With N12, we obtain for vanadium on the Nb site in NbRh in No. 123 (1 of 16 replaced) (remark: doubtful: it includes the strain energy of another functional's geometry) a ΔE_sub of 0.19 eV.

Calculations on Cd on the Mg site (Cd(Mg)) in Sr2MgAg in No. 225 (1 of 8 replaced) with r2SCAN yield a lattice parameter along the a axis of 8.073 Å, a mean dopant–neighbour distance over the 8 closest atoms of 3.430 Å and a volume change per atom of -0.651 %.

With HSE06, we obtain for the (11-20) surface of Bi2AsS in R-3m (8.0 Å film) a DOS within ~0.2 eV of EF of 0.331 states/eV per atom.

Calculations on TiFeSi in No. 189 with r²SCAN+rVV10 yield a DOS within ~0.4 eV of EF of 0.637 states/eV per atom, a spin polarization P close to the Fermi level of 2.64 % and a largest local magnetic moment (spin contribution) of 1.510 μ_B.

With HSE06, we obtain for an Au6In2Sn(100) slab in No. 12 (6.5-Å-thick slab) an electron work function of 4.19 eV.

With r2SCAN, we obtain for Bi on the Mo site (Bi(Mo)) (site 2 of 2) in ZrWMo2S8 in No. 156 (1 of 8 replaced) (remark: doubtful: it includes the strain energy of another functional's geometry) a ΔE_sub of 5.53 eV.

Calculations on Ag on the Mg site (Ag(Mg)) in ordered Mg0.5Zn0.5Se in No. 122 (1 of 8 replaced) with LDA yield a theoretical widest band gap in the vicinity of the Fermi level of 1.540 eV and a theoretical gap between the highest occupied and lowest unoccupied levels of 0.000 eV.

With r2SCAN, we obtain for Nb3W2Mo in No. 99 a DOS within ~0.4 eV of EF of 0.669 states/eV per atom.

With r2SCAN, we obtain for TiSiC2 in No. 26 a harmonic mean of the directional hole effective masses of 0.535 m₀.

Calculations on In5NP4 in No. 82 with r2SCAN yield a lattice parameter along the a axis of 9.027 Å and a lattice constant c of 5.722 Å.

With HSE06, we obtain for S on the N site (S(N)) in Hf2InN in No. 166 (1 of 7 replaced) a DOS within ~0.4 eV of EF of 0.318 states/eV per atom.

With PBEsol+DMFT, we obtain for B2 TiCo in No. 221 a largest long-lived d-shell local moment in the paramagnetic state of 0.500 μ_B and a maximum equal-time d-shell moment of 1.627 μ_B.

Calculations on BaZnSeS in No. 10 with PBEsol yield a volume per atom of 32.1 Å^3/atom.

Calculations on the (100) surface of SrCaHgAs2 in Cmc21 (8.7 Å film) with r2SCAN yield an E_vac − E_CBM of 3.24 eV.

Calculations on a HfNiP(11-20) slab in No. 194 (3.7-Å-thick slab) with MS-PBEl (remark: doubtful: it includes the strain energy of another functional's geometry) yield a surface energy of 2.01 J m-2.

Calculations on a neutral Al-site vacancy (V(Al)) (site 5 of 5) in In2Al5P3Sb4 in No. 8 (42-atom host supercell, chemical potentials taken from the elemental phases) with r2SCAN yield a formation energy of 2.56 eV.

Calculations on Mg2Ge2PSb2As in No. 5 with PBEsol yield a volume per atom of 26.8 Å^3/atom.

With PBEsol, we obtain for Si on the Al site (Si(Al)) in GdAlO3 perovskite in No. 62 (1 of 8 replaced) a lattice parameter along the a axis of 5.270 Å, a b of 7.416 Å, a lattice constant c of 5.236 Å, a mean dopant–neighbour distance over the 6 closest atoms of 1.808 Å and a volume change per atom of -0.762 %.

With HSE06, we obtain for SrMg3La2 in P4/mmm a DOS within ~0.2 eV of EF of 0.717 states/eV per atom.

With SG4, we obtain for a Sc3Au2Ga4(001) slab in No. 12 (7.3-Å-thick slab) a theoretical band gap Eg of 0.00 eV.

Calculations on Cu on the Ni site (Cu(Ni)) in RhNiP in No. 129 (1 of 8 replaced) with r2SCAN (remark: doubtful) yield a ΔE_sub of 1.11 eV.

Calculations on Hf4Co2CuRh in No. 123 with r2SCAN yield a theoretical band gap Eg of 0.00 eV.

Calculations on LaAuZn2In in No. 119 with HSE06 yield a theoretical band gap Eg of 0.00 eV.

With PBEsol, we obtain for a Cr2RhN(11-20) slab in No. 160 (8.0-Å-thick slab) a surface energy of 2.89 J m-2.